Computed values

Compound, System, Functional, Remark, Reaction energy (from the separated reactants to the adsorbed products) [eV]
"W (110), bare", "reaction Hf(NMe2)4 → Hf(NMe2)3* + NMe2* (Hf(NMe2)4 = tetrakis(dimethylamido)hafnium) at a full inhibitor layer of phenylphosphonic acid (bound by PhPO3H2 → PC6H6O3* + ½ H2; 2.0 per nm²), 1.48 nm² surface unit cell", optB88-vdW//r2SCAN+rVV10, not checked against measurements; other bonds change too, -0.55
Ru(0001) with a (2×2) overlayer of 0.25 ML O in hcp hollow sites, "reaction MoCl5 → MoCl4* + Cl* at a full inhibitor layer of (dimethylamino)trimethylsilane (bound by SiMe3(NMe2) → SiC3H9* + C2H6N*; 1.1 per nm²), less one molecule per cell,, 1.76 nm² surface unit cell", optB88-vdW//r2SCAN+rVV10, not checked against measurements; other bonds change too, -4.16